DFT results

## Ge1 Pd1 Sc2(111) surface (space group Fm-3m)
r2SCAN meta-GGA results
work function Φ: 3.38 eV

## Cu1 Dy1 Sn1 (space group P63mc)
r2SCAN meta-GGA results
density: 8.96 g/cc
energy relative to competing phases: -84 meV atom⁻¹
density of states at the Fermi level: 0.12 per eV per atom

## Ni6 Se1 Sn1 Te1 (space group I4mm)
r²SCAN+rVV10 results
bulk modulus B: 136 GPa

## Sr3WO6 (space group Cc), (001) surface
r2SCAN meta-GGA results
remark: may be polar
surface formation energy: 1.14 J/m2

## Ca5 N6 Si2 (space group C2/c)
HSE06 hybrid DFT results
ΔH_f: -1.18 eV/atom

## Ge1 Mg2 N4 Si1 (space group Pc)
HSE06 hybrid DFT results
calculated minimum direct band gap: 5.07 eV
calculated SOC-corrected band gap: 4.88 eV

## magnesium niobate (MgNb2O6) (space group P42/mnm)
r2SCAN meta-GGA results
electron self-trapping energy: 0.31 eV
energy of the self-trapped electron level below the conduction band edge: 1.40 eV
self-trapping energy E_ST of an electron polaron on a metal or metalloid atom: 0.31 eV

## β-molybdenum monoboride(111) surface (space group Cmcm)
r2SCAN meta-GGA results
remark: on (111), next to B and Mo, at a higher saddle than the lowest, with the bond at 1.91 Å
r2SCAN transition-state energy for N2 dissociation: 0.80 eV

## ThMn3Al2 (space group P6/mmm), (10-10) surface
r2SCAN meta-GGA results
remark: on the ThMn side of (10−10), next to Mn and Th, at a higher saddle than the lowest, with the bond at 1.23 Å
r2SCAN transition-state energy for N2 dissociation: -1.034 eV

## zinc-blende cadmium sulfide (space group F-43m)
DD-r²SCANH with spin-orbit coupling results
calculated band gap: 2.59 eV
measured: band gap = 2.4 eV (zincblende, 300 K, direct)

## Ni2N (space group P4/mmm)
r2SCAN meta-GGA results
density: 7.79 g/cc
energy relative to competing phases: 95 meV atom⁻¹
atomization energy per atom: 4.61 eV/atom
density of states at the Fermi level: 0.66 per eV per atom

## Tb1 Te2 Tl1 (space group R-3m)
r²SCAN+rVV10 results
ΔH_f: -1.24 eV/atom

## As1 Ru1 Te1 (space group P21/c)
r²SCAN+rVV10 results
modulus of rigidity (G): 95 GPa
modulus of elasticity in tension: 231 GPa

## Ga2 La3 Zn3 (space group Cmcm)
r²SCAN+rVV10 results
modulus of rigidity (G): 32 GPa
modulus of elasticity in tension: 80 GPa

## PdSc7Hf16N16 (space group Fmmm), no spin
r2SCAN meta-GGA results
ΔH_f: -1.51 eV/atom

## Ba3V4O13 (space group C2/c)
HSE06 hybrid DFT results
calculated band gap: 4.57 eV

## Al5 La1 Ni2 (space group Immm)
r2SCAN meta-GGA results
ΔH_f: -0.64 eV/atom

## α-cristobalite silica (space group P41212), Li_i defect
the study of a defect (r²SCAN, against HSE06's band edges, with one trapped carrier's self-interaction removed) results
defect formation energy at mid-gap under the most favorable growth conditions: -0.25 eV
formation energy of the interstitial with the Fermi level at midgap, referenced to the pure element: -1.69 eV

## double perovskite Sr2SmNbO6
r2SCAN meta-GGA results
formation energy of the most stable exchange antisite pair: 0.72 eV

## Cr2 K1 La1 O8 (space group P21/c)
r²SCANh results
calculated minimum direct band gap: 3.86 eV
calculated SOC-corrected band gap: 3.86 eV
density: 3.81 g/cc
energy relative to competing phases: -49 meV atom⁻¹

## Ge2 Ta3 (space group P4/mbm)
DFT (PBEsol) results
ΔH_f: -0.35 eV/atom

## potassium strontium vanadate (KSrVO4) (space group P212121)
r2SCAN meta-GGA results
modulus of rigidity (G): 35 GPa
modulus of elasticity in tension: 89 GPa

## As1 Mg1 P1 Sn1 (space group I212121), Li_i defect
the study of a defect (r²SCAN+rVV10, against HSE06's band edges) results
defect formation energy at mid-gap under the most favorable growth conditions: 0.38 eV
formation energy of the interstitial with the Fermi level at midgap, referenced to the pure element: -0.89 eV

## Nb3Co (space group Pm-3n)
r2SCAN meta-GGA results
volume per atom: 16.3 Å³ per atom